Computed values

HSE06 ΔSCF on r2SCAN geometries run on monoclinic zirconium(IV) oxide [#14], Cd_{Zr}, charge -2, atom: Zr with 7 O at 1.96 to 2.31 Å, 3.9 Å from the defect (remark: such values missed their lab check, which had only other elements) finished: Zr 3d core-level shift relative to the perfect crystal = -0.56 eV
HSE06 ΔSCF on r2SCAN geometries run on α-quartz silicon(IV) oxide [#154], (O_{i}–Zr_{Si}) defect complex, charge -2, atom: Zr with 5 O at 1.96 to 2.04 Å, part of the defect (remark: such values missed their lab check, which had only other elements) finished: Zr 3d BE shift referenced to the zirconium-on-silicon defect with charge 0 = -2.44 eV
r2SCAN ΔSCF on HSE06 geometries run on all-amorphous ZrO2-on-Al2O3 stack, Zr atom (bonded to 5 O at 2.04 to 2.48 Å; 2.5 Å from the defect's centre; 2.0 Å into the amorphous ZrO2 from the interface) at an O vacancy (charge 0; 3.1 Å into the amorphous ZrO2 from the interface) in a stack (remark: atoms' shifts narrowly missed their lab check; one small model of the interface; includes a wider rearrangement of the stack) finished: ΔE_B(Zr 3d) referenced to the average line position inside the a-ZrO2 layer without the defect = -1.51 eV
PBEsol ΔSCF on HSE06 geometries run on amorphous SiO2 with an orthorhombic Hf0.5Zr0.5O2(100) overlayer, Zr atom (bonded to 6 O at 2.04 to 2.25 Å; 2.3 Å from the defect's centre; 1.0 Å into the orthorhombic Hf0.5Zr0.5O2 from the interface) at an O vacancy (charge -1; spin moment 1 μB; 0.3 Å into the orthorhombic Hf0.5Zr0.5O2 from the interface) in a stack (remark: atoms' shifts narrowly missed their lab check; one small model of the interface; the alloy is an ordered stand-in; the mean of any spin-split line; includes a move of the unpaired electrons, which photoemission may not show) finished: Zr 3d core-level shift relative to the same atom in the defect-free structure = -1.51 eV
HSE06 ΔSCF on r2SCAN geometries run on hafnium zirconate (HfZrO4) [#7], Mg_{Hf}, polar orthorhombic phase, Hf and Zr in alternate (001) planes, charge -2, atom: Zr with 7 O at 1.98 to 2.28 Å, 3.6 Å from the defect (remark: such values missed their lab check, which had only other elements) finished: Zr 3d core-level shift relative to the perfect crystal = -0.47 eV
PBEsol ΔSCF on HSE06 geometries run on all-amorphous ZrO2-on-SiO2 stack, Zr atom (bonded to 7 O at 2.01 to 2.40 Å; 3.0 Å into the amorphous ZrO2 from the interface) in a stack (remark: atoms' shifts narrowly missed their lab check; one small model of the interface) finished: Zr 3d XPS peak shift towards higher binding energy from the average position inside the amorphous ZrO2 = -0.17 eV, initial-state Zr 3d core-level shift with respect to the average line position inside the a-ZrO2 = -0.17 eV, electronic relaxation contribution to the Zr 3d BE shift from the average over interior zirconium atoms of the amorphous ZrO2 = 0.00 eV
PBEsol ΔSCF on r2SCAN geometries run on metal-insulator-metal stack (amorphous ZrO2, TiN(001) electrodes, O excess of 5.2 atoms/nm²), Zr atom (bonded to 8 O at 2.09 to 2.67 Å; bonded to the added O; 3.7 Å into the amorphous ZrO2 from the electrode's outer plane) at interstitial O (1.9 Å into the amorphous ZrO2 from the electrode's outer plane) in a stack (remark: atoms' shifts narrowly missed their lab check; one small model of the interface; includes a wider rearrangement of the stack; the shift's zero is unsure by a few tenths of an eV) finished: E_B(Zr 3d) − ⟨E_B⟩(Zr 3d in defect-free amorphous ZrO2, 3–5.5 Å from the metal) = 0.18 eV, initial-state component of the Zr 3d CLS vs. the mean line in defect-free a-ZrO2 at 3–5.5 Å from the metal = 0.31 eV, core-hole screening contribution to the Zr 3d binding energy shift, referenced to the average over sites 3–5.5 Å from the metal in defect-free a-ZrO2 = -0.13 eV